{"formula": "tetragonal N₃Nb₄", "case": "+2.25% [001]/[100] shear strain", "xc": "CHGNet 0.3.0 (machine-learned potential)", "elastic strain energy [meV atom⁻¹]": 0.264, "shear stress τ [GPa]": 0.475}
{"formula": "ilmenite-type ZnTiO3", "sg": "R-3", "case": "+3% biaxial strain in the (0001) plane", "xc": "rigid-ion Morse (force field)", "elastic strain energy [meV atom⁻¹]": 22.82, "average in-plane stress (tensile positive) [GPa]": 11.26}
{"formula": "orthorhombic Mo₂PdPt₇W₂", "sg": "Pmm2", "case": "(001) biaxial strain, ε = -1.5%", "xc": "PET-OMat-S (machine-learned potential)", "elastic strain energy [meV atom⁻¹]": 11.55, "average in-plane stress (tensile positive) [GPa]": -8.113}
{"formula": "RbCaH3", "sg": "Pm-3m", "case": "+2.4% biaxial strain in the (001) plane", "xc": "r²SCAN", "elastic strain energy [meV atom⁻¹]": 3.516, "average in-plane stress (tensile positive) [GPa]": 1.342}
{"formula": "cubic Ba₆O₈Sn", "sg": "Fm-3m", "case": "(001) biaxial strain, ε = -1.5%", "xc": "rigid-ion Morse (force field)", "elastic strain energy [meV atom⁻¹]": 4.111, "average in-plane stress (tensile positive) [GPa]": -2.181}
{"formula": "orthorhombic C₂N₅Nb₇", "sg": "Immm", "case": "(010) biaxial strain, ε = +1%", "xc": "PET-OMAD-S (machine-learned potential)", "elastic strain energy [meV atom⁻¹]": 4.236, "average in-plane stress (tensile positive) [GPa]": 6.060}
{"formula": "orthorhombic ordered Ga₀.₈Al₀.₂As₀.₂P₀.₈", "sg": "Imm2", "case": "+6.75% [100]/[010] shear strain", "xc": "PET-OMAD-S (machine-learned potential)", "elastic strain energy [meV atom⁻¹]": 8.525, "shear stress τ [GPa]": 1.946}
{"formula": "PdSe2", "sg": "P21/c", "case": "-2% biaxial strain in the (010) plane", "xc": "r2SCAN+rVV10", "elastic strain energy [meV atom⁻¹]": 6.860, "average in-plane stress (tensile positive) [GPa]": -2.551}